DFT results

crystal; case; method; remark; segregation energy relative to the equivalent site in bulk CuAl2 (negative if bound), most stable site [eV]
Ti substituting for Cu at the (211) twin boundary in θ-CuAl2; 1.36 solute atoms per nm²; DFT-PBEsol; "not checked against measurements; may include another fault beside the boundary; a lower, rearranged form isn't counted"; -0.62